Calculated properties

intermetallic La5YAg6 (space group Cmmm) / r2SCAN / La 5d electron count per atom (filled states) 2.3 / lanthanum 5d band centre (filled states only, Fermi level at zero) -1.74 eV / La 4f electron count per atom (filled states) 0.1 / lanthanum 4f band centre (filled states only, Fermi level at zero) -1.52 eV / Y 4d electron count per atom (filled states) 1.9 / yttrium 4d band centre (filled states only, Fermi level at zero) -1.80 eV
Sr2CaAg2 (space group P4/mbm) / r2SCAN / absorption cross section per unit volume of a small sphere in water from 400 to 700 nm 49 μm²/μm³ / absorption cross section per unit volume of a small sphere in water from 700 to 1350 nm 5.1 μm²/μm³
GdOs2Al2B (gadolinium osmium aluminum boride) (space group P4/mmm) / r2SCAN / ε1 at 633 nm 2.5 / imaginary part of the dielectric function at 633 nm 14
Sc4Ga2O (scandium gallium oxide) (space group I4/mmm) / r2SCAN / orbital-resolved DOS at EF for Sc 3d (eV⁻¹ per Sc atom) 0.31 / orbital-resolved DOS at EF for Ga 4s (eV⁻¹ per Ga atom) 0.006 / orbital-resolved DOS at EF for Ga 4p (eV⁻¹ per Ga atom) 0.075 / orbital-resolved DOS at EF for O 2p (eV⁻¹ per O atom) 0.009
PdSn6Bi2 (space group P-62m), 119Sn Mössbauer spectrum / r2SCAN+rVV10 / site-averaged isomer shift δIS (CaSnO3 or SnO2 reference) 2.79 mm/s
PtSiS (space group Pbca) / HSE06 / calculated lowest direct bandgap 2.02 eV / calculated band gap including spin-orbit coupling 1.85 eV / calculated SOC-corrected minimum direct gap 2.05 eV
ZnPo (space group P63mc) / r2SCAN+rVV10 / shortest Zn–Po bond length 2.72 Å
Ba2NiPt3Sb4 (barium nickel platinum antimonide) (space group P-4m2) / r2SCAN / absorptive part of the interband relative permittivity at 3 eV 8.5 / absorptive part of the interband relative permittivity at 5 eV 8.0
Y2Cu4AlGe3 (space group P-4m2) / r2SCAN / electronic DOS at the Fermi energy 0.30 per eV per atom
Cs2MgZn2S4 (cesium magnesium zinc sulfide) (space group C2/m) / HSE06 / calculated E_gap 3.96 eV
MoAs2O7 (space group P21/c) / r2SCAN+U+rVV10 / electric field gradient Vzz at Mo -9.36 ×10²¹ V/m² / η of the EFG at Mo 0.19 / magnitude of CQ(Mo) 4.98 MHz / highest-frequency Mo NQR line 1.48 MHz
BaAu6In4 (space group P-6) / r2SCAN / 450 nm reflectance 62 % / 550 nm reflectance 65 % / 633 nm reflectance 72 % / 650 nm reflectance 73 %